Computed values

Crystal; Symmetry; System; Method; Remark; Result
Al2WZr2; P4/mbm, #127; -; r2SCAN+SOC; -; D(E) averaged from about 0.2 eV below to about 0.2 eV above EF 0.593 states/eV per atom
Pd7V; I4/mmm, #139; biaxial ε∥ = +3%, (110) plane; vdW-DF3-opt2; doubtful: the average over energy may be far from the value at the Fermi level itself, and can even change the other way; D(E) averaged from about 0.2 eV below to about 0.2 eV above EF 1.101 states/eV per atom
C4Cr2TaZr; P2/m, #10; -; vdW-DF2; not the ground state; "D(E) averaged from about 0.2 eV below to about 0.2 eV above EF 0.570 states/eV per atom; spin polarization around the Fermi energy 44.27 %; largest single-site spin moment (m_max) 1.999 Bohr magnetons"
NaAu3MnTe4; P-43m; on the lattice of NaAu3TiTe4; rMS-RPBEl; doubtful; D(E) averaged from about 0.2 eV below to about 0.2 eV above EF 0.447 states/eV per atom
Co4Pt5Cu; P4/mmm; +2% biaxial strain in the (001) plane; HISS; -; "D(E) averaged from about 0.2 eV below to about 0.2 eV above EF 0.319 states/eV per atom; spin polarization around the Fermi energy -34.76 %; largest single-site spin moment (m_max) 2.462 Bohr magnetons"
Ni3Sn4; C2/m; -; DFT (PBEsol); doubtful: the average over energy may be far from the value at the Fermi level itself, and can even change the other way; D(E) averaged from about 0.2 eV below to about 0.2 eV above EF 0.403 states/eV per atom
PbGe3; P-4m2; +1% biaxial strain in the (110) plane; DFT (PBEsol); -; "D(E) averaged from about 0.2 eV below to about 0.2 eV above EF 0.127 states/eV per atom; elastic strain energy 1.270 meV per atom; direction-averaged in-plane stress σip (positive for tension) 0.757 GPa"
NbRu4Ta3; I4/mmm, #139; +1.6% [110] uniaxial strain; rev-vdW-DF2; -; D(E) averaged from about 0.2 eV below to about 0.2 eV above EF 0.864 states/eV per atom